## Ru$_{2}$Rh (No. 63)
optB88-vdW results
remark: doubtful: it includes the strain energy of another functional's geometry
enthalpy of formation: 0.0 eV/atom

## MnNiCl$_{2}$Br$_{2}$ (No. 12), freestanding sheet, 1 layer thick
rVV10 results
calculated bandgap energy: 0.3 eV

## SrEuSi$_{3}$Ge (No. 44)
PBEsol results
average distance d$_{avg}$ from Si to the 3 nearest atoms: 2.393 angstrom

## LaWB$_{4}$ (No. 65)
r2SCAN results
average volume per atom: 12 A^3/atom

## PtP$_{2}$SnSe$_{6}$ (No. 5), freestanding sheet, 2-layer-thick film
rev-vdW-DF2 results
ionization potential: 5.6 eV

## Bi$_{2}$TeSe (No. 156), I$_{Se}$ defect (site 1 of 3), substitution level 1/9
PBE+D3(BJ) results
a-axis lattice constant: 4.360 angstrom
c: 23.23 angstrom
average of the 3 shortest interatomic distances from the doping site: 3.228 angstrom
relative change in volume per atom: 2.308 %

## MoB$_{2}$ (No. 194), V$_{B}^{×}$ defect (site 1 of 3), 48-site supercell
PBE results
average outward displacement of the defect's nearest neighbors: 0.062 angstrom
maximum host-atom displacement: 0.073 angstrom

## LiNbO3-type ZnSnO$_{3}$(11-20) surface (No. 161), 8.0 Å thick film
PBE results
CBM depth below vacuum: 6.0 eV

## MgCd$_{3}$Se$_{2}$Te$_{2}$ (No. 6), Te$_{i}^{×}$ defect, relative to the pure elements, supercell of 32 atoms
PBEsol results
E$_{f}$: 1.5 eV

## LaPtNiSi2 (I4mm), (100) surface, 4.2 Å film
PBEsol results
E$_{vac}$ − E$_{F}$: 4.1 eV

## Ti$_{3}$CN$_{2}$(001) surface (No. 139), 12.7 Å thick film
PBEsol results
average distance from each atom to its closest neighbor: 2.078 angstrom
slab thickness d between the centres of the outermost atoms: 10.71 angstrom
shortest interatomic distance d$_{min}$: 2.008 angstrom

## Pd$_{2}$Si (No. 157), H$_{i}^{×}$ defect, silicon-rich, 27 atoms/cell
PBEsol results
E$_{f}$: 0.6 eV

## bixbyite In2O3 (Ia-3), neutral H interstitial, 40-atom cell, In-rich
SevenNet-0 (machine-learned potential) results
E$_{f}$: 0.1 eV

## TiTaSi$_{4}$(100) surface (No. 51), 5.3 Å thick film
PW91 results
remark: doubtful: it includes the strain energy of another functional's geometry
surface formation energy: 1.5 J/m2

## CuBr$_{2}$ (No. 12), Al$_{Cu}$ defect, biaxial ε$_{∥}$ = -0.8% on (001), 8.33% Al
PBE+D3(BJ) results
a-axis lattice constant: 7.102 angstrom
b-axis length: 3.452 angstrom
c: 6.907 angstrom
average of the 4 shortest interatomic distances from the doping site: 2.425 angstrom
relative change in volume per atom: 0.770 %

## MgAg$_{3}$(100) surface (No. 139), 8.2 Å thick film
PBEsol results
remark: doubtful
average DOS within approximately ±0.2 eV of the Fermi level: 0.321 states/eV per atom

## Zn$_{5}$S$_{4}$Se (No. 8), Au$_{Zn}$ defect (site 4 of 5), substitution level 1/15
PBE results
remark: doubtful: it includes the strain energy of another functional's geometry
substitution energy: 2.7 eV

## Al$_{2}$CS (No. 160)
PET-MAD-S 1.6 (machine-learned potential) results
lowest zone-centre optic mode frequency (negative when imaginary): 73.66 cm^-1

## Ga$_{3}$As$_{2}$P(100) surface (No. 119), 6.0 Å thick film
LDA results
ionization potential: 5.3 eV

## La3YO6 (Cm)
PBEsol results
calculated maximum gap around the Fermi energy: 3.843 eV
calculated energy of the lowest unoccupied state relative to the highest occupied state: 3.843 eV

## CaZnO$_{2}$ (No. 156), Cl$_{O}$ defect (site 6 of 6), dopant: Cl, 16.7%
LDA results
calculated energy of the lowest unoccupied state relative to the highest occupied state: 0.000 eV

## Ru2ZnSi (P4/mmm)
PBEsol results
average volume per atom: 13 A^3/atom

## CdZnAs$_{4}$ (No. 22), P$_{As}$ defect, substitution level 1/16
SevenNet-l3i5 (machine-learned potential) results
substitution energy: 0.0 eV

## RuNiAl$_{3}$ (No. 107)
SevenNet-l3i5 (machine-learned potential) results
Hill shear modulus: 41.33 GPa
VRH-averaged elastic modulus E: 113.1 GPa
C$_{11}$: 179.7 GPa
C$_{12}$: 133.5 GPa
C$_{13}$: 117.3 GPa
C$_{33}$: 193.3 GPa